crystal & system & method & remark & quadrupole coupling C_Q of ¹⁷O [MHz] \\
\hline
amorphous phase of InGaZnO4 (270 K/ps quench) & O atom (bonded to 1 In and 3 Ga; 3.89 Å from the defect) at an O vacancy (charge 0; the missing O was bonded to 1 In and 2 Ga; nearest metals Ga at 1.7 Å, In at 2.0 Å, Ga at 2.1 Å, Ga at 3.0 Å and Zn at 3.3 Å) & LAK on r2SCAN geometries & such values missed their lab check; a learned potential made the glass & -1.94 \\